compound, system, functional, remark, reaction energy ΔE for V_O (charge 0) + ½F2 → filled site (charge +1) with E_F at the conduction band minimum (negative if favourable) [eV], reaction energy ΔE for V_O (charge +2) + ½F2 → filled site (charge +1) with E_F at the conduction band minimum (negative if favourable) [eV]
F on O's site in amorphous InGaZnO4 of low density (5.53 g/cm³), "at an O site originally bonded to Ga at 1.86 Å, Zn at 1.94 Å, In at 2.32 Å, In at 2.40 Å", DFT-r2SCAN, a learned potential made the glass; not checked against measurements; one site in one model, -4.74, -4.42